{"compound": "NiCl2(10-14) surface", "system": "ligand transfer Cl* + Ga(CH3)3 → CH3* + GaCl(CH3)2, which hands CH3 to a top Ni atom (originally bonded to 5 Cl), 1.44 nm² slab cell", "method": "HSE06-D3(BJ)//r2SCAN+rVV10", "remark": "not checked against measurements", "adsorption energy before reaction (negative if bound) [eV]": -0.78, "energy of the adsorbed products relative to the separated reactants, before desorption [eV]": 0.42}
{"compound": "unpassivated clean AlN(10-10) surface", "system": "reaction N2H4(g) → NH2* + NH2* (dissociative adsorption; NH2 goes to the Al atom and NH2 to the N atom) at two bonded surface atoms (bare Al and bare N), in-plane supercell area 1.23 nm²", "method": "RPBE//r2SCAN+rVV10", "remark": "not checked against measurements", "adsorption energy before reaction (negative if bound) [eV]": -1.80, "reaction energy at the most stable site found, from separated reactants to product [eV]": -2.42}
{"compound": "germanium (100) surface in the 2×1 reconstruction with one hydrogen atom at each end of every dimer", "system": "etch step (*Ge)2(*GeH)Ge• + CH3F(g) → (*Ge)2(*GeH)GeF + CH3(g) (the dangling bond taking F from CH3F), A_cell = 1.28 nm²", "method": "HSE06-D3(BJ)//r2SCAN+rVV10 with a CCSD(T) cluster correction", "remark": "not checked against measurements", "reactant adsorption energy (negative if bound) [eV]": -0.20, "E_rxn (non-interacting products minus non-interacting reactants) [eV]": 0.02, "reaction energy ΔE_r (free reactants to adsorbed products, desorption excluded) [eV]": -0.15, "desorption energy of the gas-phase product [eV]": 0.18}
{"compound": "bare β-Si3N4(0001)", "system": "reaction ZrCp(NMe2)3 → Zr(C5H5)(NMe2)2* + NMe2* (dissociative adsorption), A_cell = 1.50 nm²", "method": "RPBE//r2SCAN+rVV10", "remark": "not checked against measurements", "reactant adsorption energy (negative if bound) [eV]": -2.69, "reaction energy ΔE (separated reactants → product) [eV]": -1.76}
{"compound": "Si(111) with a full layer of H, one on each top Si atom", "system": "etch step (*Si)SiBr3 + Br(g) → *Si• + SiBr4(g) (Br• breaking the last Si-Si back bond; once the site has reacted with 2 HBr), 1.15 nm² slab cell", "method": "rev-vdW-DF2//r2SCAN+rVV10", "remark": "not checked against measurements; without the halogen atom's spin-orbit coupling", "adsorption energy before reaction (negative if bound) [eV]": -0.45}
{"compound": "α-cristobalite SiO2(101) with 4.9 single Si-OH groups per nm²", "system": "reaction O-Sb(OEt)2* + Se(SiMe3)2 → O-Sb(OEt)(Se(SiMe3))* + SiMe3(OEt) (ligand swap with a co-reactant; following O-H* + Sb(OEt)3 → O-Sb(OEt)2* + EtOH; the grafted Sb is bonded to one O of the surface), in-plane supercell area 1.63 nm²", "method": "ωB97M-V//r2SCAN+rVV10", "remark": "not checked against measurements", "adsorption energy before reaction (negative if bound) [eV]": -0.82, "reaction energy with both reactants and products at infinite separation [eV]": -0.74, "E(adsorbed products) − E(separated reactants), before desorption [eV]": -0.59}
{"compound": "clean monoclinic ZrO2(001) surface", "system": "etch step PF3(g) → F (on 2 Zr) + PF2 (on 1 O and 1 Zr), with the surface's Zr-O parted (PF3 breaking its P-F bond), 1.07 nm² slab cell", "method": "r2SCAN+rVV10", "remark": "not checked against measurements; the surface is metastable, as it has a lower form", "adsorption energy before reaction (negative if bound) [eV]": -0.82, "reaction energy relative to the separated reactants [eV]": -3.16}
{"compound": "(01-12) surface of α-AlF3 at its pentacoordinate site", "system": "ligand transfer F* + TiCl4 → Cl* + TiFCl3, which hands Cl to a top Al atom (originally bonded to 5 F; already with 1 Cl in place of as many F), 1.92 nm² slab cell", "method": "HSE06-D3(BJ)//r2SCAN+rVV10", "remark": "not checked against measurements", "adsorption energy before reaction (negative if bound) [eV]": -1.53}
{"compound": "hydroxylated monoclinic HfO2(-111), with 2.3 terminal OH and 2.3 bridging OH per nm²", "system": "reaction O-H* + FeCp2 → O-Fe(C5H5)* + CpH (first ligand exchange), 1.31 nm² cell", "method": "RPBE//r2SCAN+rVV10", "remark": "not checked against measurements", "adsorption energy before reaction (negative if bound) [eV]": 0.32, "reaction energy with both reactants and products at infinite separation [eV]": 1.95, "energy of the separated products relative to the separated reactants, at the best site found [eV]": 1.70}
{"compound": "bare InAs(110)", "system": "etch step CF3I(g) → CF3 (on 1 In) + I (on 1 As) (CF3I breaking its C-I bond), 1.57 nm² cell", "method": "ωB97M-V//r2SCAN+rVV10", "remark": "not checked against measurements", "adsorption energy before reaction (negative if bound) [eV]": -0.55, "reaction energy relative to the separated reactants [eV]": -0.70}
{"compound": "hydroxylated α-Al2O3(0001), with 15.3 bridging OH per nm²", "system": "reaction O-H* + SiMe(OMe)3 → O-SiMe(OMe)2* + MeOH (first ligand exchange), 1.37 nm² cell", "method": "HSE06-D3(BJ)//r2SCAN+rVV10", "remark": "not checked against measurements", "reactant adsorption energy (negative if bound) [eV]": -0.94, "E_rxn (non-interacting reactants to non-interacting products) [eV]": -0.49, "E(separated products) − E(separated reactants) at the best site found [eV]": -0.67, "energy of reaction with all products still adsorbed, relative to the isolated reactants [eV]": -1.15, "desorption energy of the gas-phase product [eV]": 0.65}
{"compound": "Si0.5Ge0.5(100)-(2×1), with one Cl on each dimer atom", "system": "etch step Cl(g) → Cl (on its neighbour Si), with none of the surface's bonds parted (the first reaction of Cl• near the Si-Si back bond of (*GeCl)(*Si)2SiCl), near the site: one Si atom starts bonded to Si at 2.35, Ge at 2.38, Ge at 2.40, Ge at 2.40 Å, 1.22 nm² cell", "method": "rev-vdW-DF2//r2SCAN+rVV10", "remark": "not checked against measurements; one random arrangement of the alloy; without the halogen atom's spin-orbit coupling", "adsorption energy before reaction (negative if bound) [eV]": -0.44}
{"compound": "amorphous InGaZnO4 with 6.9 OH/nm²", "system": "reaction O-Hf(C5H5)(NMe2)2* + H2O → O-Hf(C5H5)(NMe2)(OH)* + HNMe2 (co-reactant's ligand exchange; following O-H* + HfCp(NMe2)3 → O-Hf(C5H5)(NMe2)2* + HNMe2; the grafted Hf is bonded to two O of the surface), in-plane supercell area 1.16 nm²", "method": "HSE06-D3(BJ)//r2SCAN+rVV10", "remark": "not checked against measurements; one patch of a glass that a learned potential made", "adsorption energy before reaction (negative if bound) [eV]": -0.92, "reaction energy with both reactants and products at infinite separation [eV]": 0.49, "energy of the separated products relative to the separated reactants, at the best site found [eV]": -0.49, "E(adsorbed products) − E(separated reactants), before desorption [eV]": -1.22, "desorption energy of the gaseous product [eV]": 1.71}
{"compound": "bare GaSb(110)", "system": "etch step HF(g) → F (on 1 Ga) + H (on 1 Sb) (HF splitting its H-F bond, starting over Ga and Sb), 1.58 nm² cell", "method": "r2SCAN+rVV10", "remark": "not checked against measurements", "reactant adsorption energy (negative if bound) [eV]": -0.46, "product energy relative to the separated reactants [eV]": -0.46}
{"compound": "CuCl(110) surface", "system": "ligand transfer Cl* + Zn(CH3)2 → CH3* + ZnCl(CH3), which hands CH3 to a top Cu atom (originally bonded to 3 Cl), 1.60 nm² slab cell", "method": "r2SCAN+rVV10", "remark": "not checked against measurements; the whole slab distorted, so it may not be the real surface", "adsorption energy before reaction (negative if bound) [eV]": -0.89, "energy of the adsorbed products relative to the separated reactants, before desorption [eV]": -0.53, "ΔE_rxn (separated reactants → separated products, lowest-energy surface configuration found) [eV]": 0.06}
{"compound": "vicinal 4H-SiC(0001) surface with bilayer steps and H termination", "system": "reaction AlCH3(g) + H* → AlH(CH3)* (insertion in a surface bond) at a surface C atom at a step's edge, in-plane supercell area 2.62 nm²", "method": "r2SCAN+rVV10", "remark": "not checked against measurements", "adsorption energy before reaction (negative if bound) [eV]": -0.32, "reaction energy from separated reactants to product [eV]": -1.46}
{"compound": "otherwise H-saturated Ge(001)(2×1)", "system": "reaction SiHCl3(g) → SiHCl2* + Cl* (dissociative adsorption; SiHCl2 goes to the Ge atom and Cl to the Sn atom) at the two atoms of one dimer (bare Ge and bare Sn), in-plane supercell area 2.56 nm²", "method": "RPBE//r2SCAN+rVV10", "remark": "not checked against measurements", "adsorption energy before reaction (negative if bound) [eV]": 0.26, "reaction energy from separated reactants to product [eV]": -0.46}
{"compound": "clean Ge0.875Sn0.125(001)-(2×1), coherently strained to the Ge lattice constant (−1.9%)", "system": "reaction SiH3CH3(g) → SiH2CH3* + H* (dissociative adsorption) at the two atoms of one dimer (bare Ge and bare Ge), in-plane supercell area 2.56 nm²", "method": "HSE06-D3(BJ)//r2SCAN+rVV10", "remark": "not checked against measurements; one random arrangement of the alloy", "adsorption energy before reaction (negative if bound) [eV]": -0.62, "reaction energy from separated reactants to product [eV]": -1.51}
{"compound": "hydroxylated anatase TiO2(001), OH_t density = 4.7 nm⁻² (t = terminal)", "system": "reaction O-H* + TiF4 → O-TiF3* + HF (first ligand exchange), in-plane supercell area 1.28 nm²", "method": "ωB97M-V//r2SCAN+rVV10", "remark": "not checked against measurements", "adsorption energy before reaction (negative if bound) [eV]": -1.07, "reaction energy with both reactants and products at infinite separation [eV]": -0.30, "energy of the separated products relative to the separated reactants, at the best site found [eV]": -0.33, "E(adsorbed products) − E(separated reactants), before desorption [eV]": -0.63, "desorption energy of the gaseous product [eV]": 0.33}
{"compound": "F-terminated wurtzite ZnO(10-10) with 11.9 F/nm²", "system": "ligand transfer F* + Htfac → tfac* + HF (tfac = trifluoroacetylacetonate), which hands tfac to a top Zn atom (originally bonded to 4 F and 1 O), 1.34 nm² slab cell", "method": "ωB97M-V//r2SCAN+rVV10", "remark": "not checked against measurements; the surface is metastable, as it has a lower form", "adsorption energy before reaction (negative if bound) [eV]": -1.03, "energy of the separated products relative to the separated reactants [eV]": -0.47, "energy of the adsorbed products relative to the separated reactants, before desorption [eV]": -0.73, "product desorption energy [eV]": 0.25, "ΔE_rxn (separated reactants → separated products, lowest-energy surface configuration found) [eV]": -0.54}
{"compound": "pristine (110) facet of InP", "system": "reaction SiH4(g) → SiH3* + H* (dissociative adsorption; SiH3 goes to the P atom and H to the In atom) at two top atoms that face each other across a trough (bare In and bare P), A_cell = 1.47 nm²", "method": "rev-vdW-DF2//r2SCAN+rVV10", "remark": "not checked against measurements", "reactant adsorption energy (negative if bound) [eV]": -0.32, "reaction energy ΔE (separated reactants → product) [eV]": -0.27}
{"compound": "clean tantalum (110) surface", "system": "reaction Mo(CO)6 → Mo(CO)5* + CO* (dissociative adsorption), in-plane supercell area 1.23 nm²", "method": "rev-vdW-DF2//r2SCAN+rVV10", "remark": "not checked against measurements", "adsorption energy before reaction (negative if bound) [eV]": -8.67, "reaction energy from separated reactants to product [eV]": -7.54, "reaction energy at the most stable site found, from separated reactants to product [eV]": -8.30}
{"compound": "pristine (110) facet of GaP", "system": "reaction Ga(C2H5)3(g) → Ga(C2H5)2* + C2H5* (dissociative adsorption; Ga(C2H5)2 goes to the P atom and C2H5 to the Ga atom) at two bonded surface atoms (bare Ga and bare P), A_cell = 1.25 nm²", "method": "r2SCAN+rVV10", "remark": "not checked against measurements", "reactant adsorption energy (negative if bound) [eV]": -1.51, "reaction energy ΔE (separated reactants → product) [eV]": -1.80}
{"compound": "clean GaN(10-10)", "system": "reaction NH2N(CH3)2(g) → NH2* + N(CH3)2* (dissociative adsorption; NH2 goes to the N atom and N(CH3)2 to the Ga atom) at two bonded surface atoms (bare Ga and bare N), 1.32 nm² cell", "method": "RPBE//r2SCAN+rVV10", "remark": "not checked against measurements", "adsorption energy before reaction (negative if bound) [eV]": -1.05, "reaction energy from separated reactants to product [eV]": -1.09}